Simulation summary

rhombohedral Cs2BrCl (space group R-3m), (11-20) surface, 10.0 Å film by LAK -> calculated minimum vertical band gap 4.550 eV